DFT results

Compound, Space group, System, Method, Remark, Result
NiPt2Ti3Ge3, Imm2, "(0 1 0) surface, 12.3 Å thin film", vdW-DF3-opt1, doubtful: it includes the strain energy of another functional's geometry, surface energy 2.15 J/m2
Zr5Sc3N8, R-3m, -, HSEsol, -, density of states within about 0.4 eV of the Fermi level 0.227 states/eV per atom
Cs4OBr2, I4/mmm, -, PBEsol, -, theoretical band gap 0.65 eV
Na3SbCo2O6, C2/m, -, r2SCAN, "doubtful: the run may have ended in a false, metastable or unconverged electronic or spin state", mean distance to the nearest neighbour 2.102 Å
Ga3PdIr2, P4/mmm, "(1 1 0) surface, 4.1 Å thin film", v2-sregTM, -, density of states within about 0.2 eV of the Fermi level 0.842 states/eV per atom
Ir4Fe2Cr3, Immm, -, r2SCAN, not the ground state; doubtful: two programs disagree under PBEsol, volume 13.4 Å³/atom
NiCo2Rb2S4, Fmmm, "(1 1 0) surface, 4.9 Å thin film", HSE06, -, largest spin moment on one atom 1.959 μB
ordered Ti2CS0.5Se0.5, P-6m2, -, r²SCAN+D3(BJ)-ATM, -, volume 12.8 Å³/atom
SnSr2, Pnma, "(0 0 1) surface, 5.0 Å thin film", PBEsol, doubtful, theoretical smallest direct gap 0.665 eV
Rh2BaB2, I4/mmm, "(1 0 1) surface, 7.3 Å thin film", MACE-MPA-0 (machine-learned potential), -, surface energy 1.22 J/m2
Sc10Ge3Te3, P31m, "Ge-site As (As_Ge), site fraction 1/9", vdW-DF3-opt1, doubtful: it includes the strain energy of another functional's geometry, substitution energy -0.62 eV
ordered K0.5Na0.5HgBr3, R-3, "(11-20) surface, 7.1 Å thin film", r2SCAN, -, theoretical smallest direct gap 2.970 eV
M-type TaYO4, -, "Y-site Sn (Sn_Y), site fraction 1/4", r2SCAN, "doubtful: the moment doesn't fit the electron count, so bands are partly filled on this k-mesh", net spin moment of the cell 0.625 μB; largest spin moment on one atom 0.161 μB
InAu2Mg4, R-3m, -, HISS, -, density of states within about 0.2 eV of the Fermi level 0.295 states/eV per atom
Ti5C4O, Immm, -, HSEsol, -, density of states within about 0.2 eV of the Fermi level 0.196 states/eV per atom
CoCr6Mn2, Immm, -, MACE-MPA-0 (machine-learned potential), -, bulk modulus 135 GPa
Ni2PdSc, P4/mmm, "Pd-site Cu (Cu_Pd), site fraction 1/8", EV93, "doubtful: the average over energy may be far from the value at the Fermi level itself, and can even change the other way", spin polarisation near the Fermi level -26.35 %
NbCa2N3, C2/c, -, PET-MAD-S 1.6 (machine-learned potential), -, energy of formation -1.44 eV/atom
PdCaSeO6, P312, "(11-20) surface, 7.5 Å thin film", HISS, -, theoretical band gap 2.69 eV
Al2Ga2Co3, R-3m, "(0001) surface, 12.8 Å thin film", LDA, -, density of states within about 0.2 eV of the Fermi level 0.730 states/eV per atom
Pt3Rh, R-3m, "(11-20) surface, 8.2 Å thin film", HSE12s, -, density of states within about 0.2 eV of the Fermi level 1.072 states/eV per atom
NiCuPd8Fe, Cm, -, r2SCAN, -, density 10.98 g/cm³; mean distance to the nearest neighbour 2.644 Å; lattice constant a 13.66 Å; lattice constant b 3.906 Å; lattice constant c 6.079 Å; β of the conventional cell 106.2 °
ordered Ga0.4Al0.6P0.2As0.8, Imm2, -, r²SCAN+SOC, doubtful: it includes the strain energy of another functional's geometry, energy of formation -0.57 eV/atom
ScMgNO, P4/mmm, -, SCAN0, -, theoretical widest gap near the Fermi level 2.949 eV; theoretical gap between filled and empty levels 2.949 eV